Computed values

* a Si dangling bond (backed by three O) with added SH near the interface of SiO2 on Si(110), 4.3 Å into the amorphous SiO2 from interface 2: HISS (remark: one site in one model; the site was built around H, so may be tight; a lower structure may be missing; not checked against measurements) energy released on binding a free SH radical (positive if bound), charge 0 throughout 3.74 eV, energy released on binding a free SH radical, EF at the VBM of Si 2.66 eV, SH binding energy vs. the free radical, positive when bound, EF at Si mid-gap 3.36 eV, binding energy relative to an isolated SH radical (positive if bound), EF at the Si conduction-band minimum 3.74 eV
* Si dangling bond (backed by three O) with added SH near the interface of SiO2 on Si0.5Ge0.5(001) strained to Si, a-SiO2 side of interface 2, d = 3.2 Å: HSE (remark: one site in one model; the site was built around H, so may be tight; a lower structure may be missing; its depth differs with its charge; not checked against measurements) energy released on binding a free SH radical (positive if bound), charge 0 throughout 4.00 eV, SH binding energy (positive = bound), free-radical reference, Fermi level at the top of the Si0.5Ge0.5 valence band 4.00 eV, energy to remove the bound SH as a free radical, with EF at mid-gap of Si0.5Ge0.5 4.00 eV, binding energy (bound if positive) w.r.t. the free SH radical, n-type limit with EF at the CBM of Si0.5Ge0.5 4.00 eV
* Ga dangling bond with three N back-bonds and added SH near the SiO2 interface on the polar faces of GaN, 0.7 Å deep in GaN, interface 1, Ga-face (0001) GaN/SiO2: HISS (remark: one site in one model; the site was built around H, so may be tight; a lower structure may be missing; the passivant also bonds to other atoms; its depth differs with its charge; not checked against measurements) energy released on binding a free SH radical (positive if bound), charge 0 throughout 3.08 eV, energy to remove the bound SH as a free radical, with EF at mid-gap of GaN 1.63 eV, binding energy (bound if positive) w.r.t. the free SH radical, n-type limit with EF at the CBM of GaN 3.08 eV
* Si_2O≡Si• dangling bond with added SH, near the HfO2/Si(001) interface, 0.6 Å deep in Si, interface 2, bottom Si(001)/HfO2 interface: HISS (remark: one site in one model; the site was built around H, so may be tight; a lower structure may be missing; the passivant also bonds to other atoms; not checked against measurements) energy released on binding a free SH radical (positive if bound), charge 0 throughout 3.32 eV, energy released on binding a free SH radical, EF at the VBM of Si 2.85 eV, SH binding energy vs. the free radical, positive when bound, EF at Si mid-gap 3.32 eV, binding energy relative to an isolated SH radical (positive if bound), EF at the Si conduction-band minimum 3.25 eV